DFT results

crystal	system	functional	remark	result
α-cristobalite SiO2(101) with 4.9 single Si-OH groups per nm²	reaction O-SbCl2* + Se(SiMe3)2 → O-SbCl(Se(SiMe3))* + SiMe3Cl (ligand swap with a co-reactant; following O-H* + SbCl3 → O-SbCl2* + HCl; the grafted Sb is bonded to one O of the surface), surface cell area 1.63 nm²	transition-state theory on ωB97M-V//r2SCAN+rVV10	not checked against measurements; a higher saddle may lie on the way	log10 of the rate constant in s⁻¹ from the adsorbed state at 100 °C -5.8; log10 of the rate constant in s⁻¹ from the adsorbed state at 200 °C -2.1; log10 of the rate constant in s⁻¹ from the adsorbed state at 300 °C 0.3; log10 of the rate constant in s⁻¹ from the adsorbed state at 400 °C 1.9
β-Si3N4(0001) (NH2: 6.0/nm², NH: 6.0/nm²)	reaction N-H* + As(NMe2)3 → N-As(NMe2)2* + HNMe2 (first ligand exchange), 1.50 nm² surface cell	transition-state theory on HSE06-D3(BJ)//r2SCAN+rVV10	r2SCAN+rVV10 missed its lab check on barriers	log10 of the rate constant (s⁻¹) for reaction from the adsorbed state at 100 °C -5.6; log10 of the rate constant (s⁻¹) for reaction from the adsorbed state at 200 °C -1.8; log10 of the rate constant (s⁻¹) for reaction from the adsorbed state at 300 °C 0.7; log10 of the rate constant (s⁻¹) for reaction from the adsorbed state at 400 °C 2.4